DFT results

Calculations on Sr$_{2}$La$_{3}$Nb$_{3}$O$_{14}$ (C2, monoclinic) with HSE06 yield a ΔE$_{f}$ of -3.21 eV per atom.

Calculations on Pt$_{2}$S$_{5}$ (Pmmm, orthorhombic) with r²SCAN+rVV10 yield a magnetic moment per atom of 0.00 μB per atom.

With r2SCAN, we obtain for Tl$_{2}$Ag$_{2}$HgZn$_{3}$As$_{4}$Se$_{12}$ (C2, monoclinic) (temperature: 300) a c-axis lattice thermal conductivity at 300 K from the Boltzmann transport equation with r2SCAN of 0.28 W m-1 K-1.

With HSE06, we obtain for Ga$_{6}$N (Immm, orthorhombic) a magnetic moment per atom of 0.00 μB per atom.

Calculations on CuIn (P6$_{3}$/mmc, hexagonal) with r²SCAN+rVV10 yield a Drude plasma frequency for E ∥ a of 9.03 eV, a plasma frequency along the b axis of 9.03 eV, an ω$_{p}$,c of 8.98 eV and a max. eigenvalue of the ω$_{p}$ tensor of 9.03 eV.

Calculations on the (121) face of Zr$_{2}$Al$_{5}$Si (P2$_{1}$/m, monoclinic) with r2SCAN yield a specific surface energy of 1.52 J m⁻².

Calculations on the manganese gallium aluminum silicide Mn2GaAlSi2 (P4mm) with HSEsol yield a calculated VBM–CBM gap of 1.54 eV.

With r²SCAN+rVV10, we obtain for MgInSbSe (Pmn2$_{1}$, orthorhombic) a crystallographic density D$_{x}$ of 4.63 g/cm³, a ΔE vs. competing phases of 108 meV atom⁻¹ and a cohesive energy (E$_{coh}$) of 3.22 eV per atom.

Calculations on the (201) face of HfSn$_{2}$S$_{4}$ (Pnma, orthorhombic) with r²SCAN+rVV10 yield a specific surface energy of 0.40 J m⁻².

With r2SCAN, we obtain for CaMgMn$_{2}$O$_{4}$ (Pmmn, orthorhombic) a maximum local magnetic moment of 3.97 μ_B, a saturation magnetisation μ_0M_s of 0.00 T and an E(lowest non-FM order) − E(FM) of -84.6 meV per magnetic atom.

Calculations on the (10-11) surface of BeB38As38Te (P3) with r2SCAN (remark: may be polar) yield a specific surface energy of 1.70 J m⁻².

With PBEsol, we obtain for VTc2Si (P4/mmm) a magnetic moment per atom of 0.00 μB per atom.

With r²SCAN+rVV10, we obtain for Ga$_{7}$Hf$_{16}$N$_{16}$Cl$_{16}$ (P$\bar{3}$, trigonal) a V/N of 18.4 Å³ per atom.

With r2SCAN, we obtain for KFe$_{2}$Al$_{3}$Te$_{2}$ (P2/c, monoclinic) a maximum local magnetic moment of 2.25 μ_B, a saturation magnetisation μ_0M_s of 0.00 T, a modulus of the electron spin polarization P(E$_{F}$) of 0.00 % and an E(lowest non-FM order) − E(FM) of -74 meV per magnetic atom.

With r2SCAN, we obtain for the (010) face of wolframite-type ScTaO$_{4}$ a specific surface energy of 1.05 J m⁻².

With Eliashberg theory (on r²SCAN's linear response, with PBEsol's spin-orbit correction), we obtain for HfNb$_{2}$Cu (C2/m, monoclinic) (spin-orbit: if heavy) a clean-limit coherence length (r2SCAN, with any SOC correction) of 17 nm, a relative spread of the superconducting gap over the Fermi surface (r2SCAN, with any SOC correction) of 48 % and a λ$_{ep}$⟨(ħω)²⟩ in r²SCAN, including any correction for spin–orbit coupling of 302 meV².

With r2SCAN, we obtain for CsSbTeO6 (Imma) a V/N of 14.9 Å³ per atom.

With r2SCAN, we obtain for Zn$_{4}$SbTe$_{2}$I (I$\bar{4}$2m, tetragonal) a ΔE$_{f}$ of -0.42 eV per atom.

With r²SCAN+rVV10, we obtain for K2ZrSb2Se6 (C2/m) a ΔE$_{f}$ of -1.02 eV per atom.

With r2SCAN, we obtain for Ti$_{4}$NbC$_{3}$N$_{2}$ (R3m, rhombohedral) a magnetic moment per atom of 0.00 μB per atom.

Calculations on Ga$_{4}$Si (I4/m, tetragonal) with PBEsol yield a crystallographic density D$_{x}$ of 5.94 g/cm³, a ΔE vs. competing phases of 128 meV atom⁻¹ and a D(E$_{F}$) of 0.39 per eV per atom.

In experiments on Ti0.25Nb0.75 (alloy, Im-3m), the Young's modulus is 104 GPa (298 K, dynamic impact). Calculations on TiNb$_{3}$ (Fm$\bar{3}$m, cubic) with r2SCAN yield a modulus of elasticity in shear of 16 GPa and a Young's modulus of 46 GPa.

With r2SCAN, we obtain for NaNdF$_{4}$ (P3, trigonal) a crystallographic density D$_{x}$ of 5.13 g/cm³ and a ΔE vs. competing phases of -18 meV atom⁻¹.

Calculations on Ca$_{6}$GeO$_{8}$ (Fm$\bar{3}$m, cubic) with Boltzmann equation in r²SCAN yield a proportion of κ$_{L}$ due to wave-like phonon tunnelling at 300 K (Boltzmann equation, r2SCAN) of 6.08 %, a ratio of largest to smallest principal lattice thermal conductivity at 300 K from the phonon Boltzmann equation at the r²SCAN level of 1.00, a κ$_{lat}$ along the lowest-conductivity axis (T = 300 K, BTE, r²SCAN) of 8.71 W m-1 K-1, a mean phonon Γ/ω at 300 K (r2SCAN BTE) of 1.93 % and an average lattice thermal conductivity at 300 K (r2SCAN) of 8.7 W m-1 K-1.